Calculated properties

A surface O atom (bonded to H and Ga, and to Si of the adsorbate; 0.2 Å above the adsorbate-free surface's top heavy atom) beside intact adsorbed SiH2I2 on OH-terminated amorphous InGaZnO₄ (6.9 OH nm⁻²) (adsorbed at an areal density of 0.86/nm²) was studied in r²SCAN ΔSCF on r²SCAN+rVV10 geometries (remark: its lab check passed, but had no case like this; one small patch, and a learned potential made the glass; the surface is metastable, as it has a lower form; at best metastable, as a reacted form is lower), where its core-level O 1s binding energy (from the vacuum level of the adsorbate-free surface, calibrated to one measured line) equals 538.47 eV, its core-level O 1s binding-energy shift (relative to the substrate's own line) equals 3.92 eV, its initial-state part of the O 1s shift (relative to the substrate's own line) equals 2.49 eV and its final-state (screening) part of the O 1s shift (relative to the substrate's own line) equals 1.43 eV.
The [001]-oriented step edge on the (110) face of Mo [Im3̄m] (non-reconstructed (210) vicinal slab, 1 ML step height, 6.6 Å terrace width) was studied in RPBE on rescaled PBEsol geometries (remark: the same calculation in r2SCAN+rVV10 missed its lab check), where its step formation energy per period equals 602 meV and its step formation energy per length equals 189.7 meV/Å.